DFT results

CaPdGa5 (space group P4/mmm); DFT (r2SCAN); nearest-neighbour bond length d(Pd–Ga): 2.58 Å; shortest Ga–Ga bond length: 2.74 Å; nearest-neighbour bond length d(Ca–Ga): 2.98 Å
Y2Ru2Sn (space group Immm, #71); DFT (r2SCAN); shortest Ru–Ru bond length: 2.39 Å; nearest-neighbour bond length d(Ru–Sn): 2.76 Å; nearest-neighbour bond length d(Y–Ru): 3.00 Å
C13H20Br2N4Ni (space group P-1, #2); r2SCAN+rVV10; nearest-neighbour bond length d(H–C): 1.08 Å; nearest-neighbour bond length d(N–C): 1.34 Å; nearest-neighbour bond length d(N–Ni): 1.97 Å; nearest-neighbour bond length d(Ni–Br): 2.36 Å
C15H10ClNO4S (space group P-1); r2SCAN+rVV10; nearest-neighbour bond length d(C–Cl): 1.73 Å
TlNdAg2S3 (space group Pnma, #62); DFT (r2SCAN); nearest-neighbour bond length d(Ag–S): 2.53 Å; nearest-neighbour bond length d(Nd–S): 2.83 Å; nearest-neighbour bond length d(Tl–S): 3.18 Å
ZrNiRhSi2 (space group I-4m2, #119); DFT (r2SCAN); shortest Si–Si bond length: 2.31 Å; nearest-neighbour bond length d(Ni–Si): 2.33 Å; nearest-neighbour bond length d(Rh–Si): 2.33 Å; nearest-neighbour bond length d(Zr–Si): 2.92 Å
InGa5 (space group Cmmm); DFT (r2SCAN); shortest Ga–Ga bond length: 2.77 Å; nearest-neighbour bond length d(In–Ga): 3.00 Å
BaCu(TeO3)2 (space group C2/c, #15); DFT (r2SCAN); nearest-neighbour bond length d(Te–O): 1.84 Å; nearest-neighbour bond length d(Cu–O): 1.92 Å; nearest-neighbour bond length d(Ba–O): 2.74 Å
Mg5In2 (space group Cmcm, #63); DFT (r2SCAN); nearest-neighbour bond length d(Mg–In): 2.92 Å
RbAuPaTe3 (space group Cmcm, #63); r2SCAN+rVV10; nearest-neighbour bond length d(Au–Te): 2.75 Å; nearest-neighbour bond length d(Pa–Te): 3.09 Å; nearest-neighbour bond length d(Rb–Te): 3.64 Å
Cs2SbCl7 (space group Fm-3m, #225); r2SCAN+rVV10; nearest-neighbour bond length d(Sb–Cl): 2.43 Å; shortest Cl–Cl bond length: 2.99 Å; nearest-neighbour bond length d(Cs–Cl): 3.85 Å
AgCu2Se3 (space group Cc, #9); DFT (r2SCAN); nearest-neighbour bond length d(Cu–Se): 2.33 Å; nearest-neighbour bond length d(Ag–Se): 2.57 Å
Te6O11Br2 (space group Cmcm); r2SCAN+rVV10; nearest-neighbour bond length d(Te–O): 1.90 Å; nearest-neighbour bond length d(Te–Br): 3.11 Å
FePd2Te6 (space group C2/m); r2SCAN+rVV10; nearest-neighbour bond length d(Fe–Te): 2.65 Å; nearest-neighbour bond length d(Pd–Te): 2.70 Å
perovskite KVF3; r2SCAN+U; nearest-neighbour bond length d(V–F): 2.07 Å; nearest-neighbour bond length d(K–F): 2.93 Å
AuInBi (space group C2/m); r2SCAN+rVV10; nearest-neighbour bond length d(Au–In): 2.76 Å; nearest-neighbour bond length d(Au–Bi): 2.94 Å